We ran HSE06 on a substitutional Sb impurity at the Mg site in tetragonal MgF2 and found that its shortest Sb–F bond length, q = -3 is 2.15 Å and its Sb dopant offset from the lattice site at q = -3 is 1.12 Å.

When Sb on Ca's site in CaF2 [Fm-3m] is calculated with r2SCAN (remark: this charge state isn't settled), the shortest Sb–F bond length, q = +3 is 1.98 Å, the Sb dopant offset from the lattice site at q = +3 is 0.03 Å, the shortest Sb–F bond length, q = +1 is 2.29 Å, the Sb dopant offset from the lattice site at q = +1 is 0.01 Å, the shortest Sb–F bond length, q = -1 is 2.10 Å and the Sb dopant offset from the lattice site at q = -1 is 0.65 Å.